DFT results

formula; case; method; remark; result
bare β-Ga2O3(010); ligand transfer O* + CCl4 → O-CCl3* + Cl*, which hands Cl to a top Ga atom (originally bonded to 3 O), 1.37 nm² cell; r2SCAN+rVV10; "not checked against measurements; its electronic state is in doubt; the path was followed in a higher electronic state; the surface is metastable, as it has a lower form"; "intrinsic activation energy (relative to the adsorbed reactant) 0.43 eV; ΔETS (relative to the separated reactants) -0.49 eV; activation energy of the reverse reaction 2.50 eV; overall barrier (largest rise from any state to a later one) 0.43 eV"
hydrogenated amorphous silicon carbonitride (SiCN:H) with 21% H (modelled as Si46N32C26H28); reaction Si-H + H2O → Si-OH + H2 of one molecule with one Si-H bond, at one 1.46 Å bond picked as typical, with the attacked Si bonded to 1 H and 3 N, and the leaving H to 1 Si; r2SCAN+rVV10; "barely checked against measurements; the glass is a bond-switching model; other bonds change too; this glass's gap and easiest reactions may be those of defects; probably about 0.2 eV too low, to judge by coupled cluster on molecules"; transition-state energy above the molecule's lowest state beside the bond 2.02 eV
bare (10-10) surface of β-Si₃N₄; etch step CH3Cl(g) → CH3 (on 1 N) + Cl (on 1 Si), with the surface's N-Si parted (CH3Cl breaking its C-Cl bond), 1.32 nm² slab model; r2SCAN+rVV10; not checked against measurements; "energy barrier from the adsorbed reactants to the transition state 0.55 eV; ΔETS vs. isolated reactants -0.68 eV; reverse barrier height 3.59 eV"
bare TiN(100) surface; reaction CF3C2H4SH → C3H4F3S* + H* (by S-H scission, with the H going to the surface's N), slab cell with a surface area of 1.16 nm²; rev-vdW-DF2//r2SCAN+rVV10; r2SCAN+rVV10 missed its lab check on barriers; "Ea from the adsorbed state 0.20 eV; saddle-point energy relative to the isolated reactants -0.62 eV"
hydroxylated h-La₂O₃(0001) with 10.0 OH/nm²; reaction O-H* + SiMe3(NMe2) → O-SiMe3* + HNMe2 (first ligand exchange), lateral cell area of 1.20 nm²; HSE06-D3(BJ)//r2SCAN+rVV10; "r2SCAN+rVV10 missed its lab check on barriers; a higher saddle may lie on the way"; "activation barrier from the adsorbed state 1.02 eV; energy of the transition state above the separated reactants 0.05 eV; reverse reaction barrier relative to the adsorbed product state 2.09 eV; effective energy barrier including the desorption step (largest climb from any state to any later state) 1.02 eV"
ZrO₂ in non-crystalline form; reaction Zr-O + H2 → Zr-H + H-O of one molecule with one Zr-O bond, attack on Zr bonded to 7 O, cleaving one typical 2.02 Å bond to O that links 3 Zr, at 107° and 145° to that bond; r2SCAN+rVV10; "barely checked against measurements; a learned potential made the glass; other bonds change too; probably about 0.2 eV too low, to judge by coupled cluster on molecules; the search is unsure in glasses with a metal; includes the molecule's move from another atom, where it may react more easily; the attacked bond doesn't fully break"; transition-state energy above the molecule's lowest state beside the bond 1.44 eV
otherwise bare Si(001)-(2×1) strained +3.0% in plane; "reaction SiH2* → SiH* + H* (decomposition of an adsorbed fragment; the group's H moves to a surface Si atom that is bonded to its site) bridging neighbouring atoms of two dimers in one row (Si and Si), lateral cell area of 2.51 nm²"; rev-vdW-DF2//r2SCAN+rVV10; "r2SCAN+rVV10 missed its lab check on barriers; a bare dimer is flat rather than buckled in some state; a state with two lone dangling bonds may have a lower, spin-polarized form; its electronic state is in doubt; on this stretched face a flat dimer may be lower; the reference surface isn't in its lowest form"; "energy barrier measured from the start of the path 0.62 eV; activation energy of the reverse reaction 0.60 eV; overall energy barrier (largest rise from any state to a later one) 0.74 eV"
Si0.5Ge0.5(100), with OH on each dimer's Si and H on its Ge, on alternate sides of the row; etch step (*Ge)(*GeH)(*Si)Si(OH) + H2O(g) → (*Ge)(*GeH)Si(OH)2 + *SiH (H2O breaking the Si-Si back bond), at the Si that starts bonded to O at 1.66, Si at 2.36, Ge at 2.40 and Ge at 2.47 Å, whose 2.36 Å bond breaks, 1.22 nm² cell; HSE06-D3(BJ)//r2SCAN+rVV10 with a ωB97M-V cluster correction; "r2SCAN+rVV10 missed its lab check on barriers; one random arrangement of the alloy"; "energy barrier from the adsorbed reactants to the transition state 1.71 eV; ΔETS vs. isolated reactants 1.08 eV; reverse barrier height 1.74 eV"
Cl-terminated Ge(111) with one Cl per top-layer Ge atom; etch step (*Ge)3GeCl + HCl(g) → (*Ge)2GeCl2 + *GeH (HCl breaking the Ge-Ge back bond), A = 1.25 nm² per surface cell; rev-vdW-DF2//r2SCAN+rVV10; r2SCAN+rVV10 missed its lab check on barriers; "intrinsic activation energy (relative to the adsorbed reactant) 2.41 eV; ΔETS (relative to the separated reactants) 2.27 eV; activation energy of the reverse reaction 1.09 eV; overall barrier (largest rise from any state to a later one) 2.41 eV"
Ru (0001), bare; "reaction SiMe3Cl → C3H8ClSi* + H* (by C-H scission; SiMe3Cl = chlorotrimethylsilane), slab cell with a surface area of 1.01 nm²"; optB88-vdW//r2SCAN+rVV10; r2SCAN+rVV10 missed its lab check on barriers; "Ea from the adsorbed state 0.72 eV; saddle-point energy relative to the isolated reactants -0.04 eV"
hydroxylated monoclinic-phase HfO₂ (-111), OH site density 2.3 per nm² terminal plus 2.3 per nm² bridging; "reaction O-H* + Ru(EtCp)(dmpd) → O-Ru(EtCp)* + Hdmpd (first ligand exchange; dmpd = 2,4-dimethylpentadienyl), lateral cell area of 1.31 nm²"; rev-vdW-DF2//r2SCAN+rVV10; "r2SCAN+rVV10 missed its lab check on barriers; the saddle may be that of another motion"; "activation barrier from the adsorbed state 1.27 eV; energy of the transition state above the separated reactants 0.40 eV; reverse reaction barrier relative to the adsorbed product state 0.74 eV; effective energy barrier including the desorption step (largest climb from any state to any later state) 2.12 eV"
otherwise H-terminated 4H-SiC(000-1) with bilayer steps; reaction Br* + H* → HBr(g) (recombinative desorption) at an atom of a step's edge and the lower terrace's nearest (Si-Br and C-H), lateral cell area of 2.62 nm²; RPBE//r2SCAN+rVV10; "r2SCAN+rVV10 missed its lab check on barriers; a spin crossing wasn't calculated"; energy barrier 3.74 eV
otherwise H-covered GaN(0001)-2×2 with N adatoms; reaction NH2* + H* → NH3(g) (recombinative desorption) at an adatom and the nearest rest atom (N-H and Ga-NH2), 1.05 nm² cell; rev-vdW-DF2//r2SCAN+rVV10; r2SCAN+rVV10 missed its lab check on barriers; "energy barrier 1.70 eV; reverse reaction barrier relative to the adsorbed product state 0.20 eV; effective energy barrier including the desorption step (largest climb from any state to any later state) 2.92 eV"
AlN(10-10) passivated with NH₂ on Al and H on N, one on each top-layer atom; reaction N-H* + Sn(NMe2)4 → N-Sn(NMe2)3* + HNMe2 (first ligand exchange), lateral cell area of 0.93 nm²; RPBE//r2SCAN+rVV10; "r2SCAN+rVV10 missed its lab check on barriers; a higher saddle may lie on the way; a lower path may exist; crowded by its periodic images"; "activation barrier from the adsorbed state 2.41 eV; energy of the transition state above the separated reactants 3.08 eV; reverse reaction barrier relative to the adsorbed product state 0.78 eV; effective energy barrier including the desorption step (largest climb from any state to any later state) 3.08 eV"
amorphous SiO₂ surface with an OH density of 4.1 nm⁻²; reaction O-H* + HfCp(NMe2)3 → O-Hf(NMe2)3* + CpH (HfCp(NMe2)3 = (cyclopentadienyl)tris(dimethylamido)hafnium), slab cell with a surface area of 1.45 nm²; ωB97M-V//r2SCAN+rVV10; "r2SCAN+rVV10 missed its lab check on barriers; a lower path may exist; one patch of a glass that a learned potential made; the slab has a lower form"; "Ea from the adsorbed state 1.30 eV; saddle-point energy relative to the isolated reactants -0.02 eV"
amorphous WO3 with 4.1 OH per nm² (a model of tungsten's native oxide); "reaction Ru(C6H6)(chd) → C12H13Ru* + H* (by C-H scission; Ru(C6H6)(chd) = (benzene)(1,3-cyclohexadiene)ruthenium), 1.46 nm² cell"; r2SCAN+rVV10; "this method missed its lab check on barriers; a lower path may exist; one patch of a glass that a learned potential made"; "Ea from the adsorbed state 1.51 eV; saddle-point energy relative to the isolated reactants 0.52 eV"